Simulation summary

RPBE predicts that SiH3 on Ir(111) precovered with 0.25 ML O in fcc sites, (2×2) cell (intact molecule, surface coverage 0.98 nm^-2) (remark: at best metastable, as a reacted form is lower in r2SCAN+rVV10) has a shortest Si-Ir bond length between adsorbate and surface of 2.44 Å.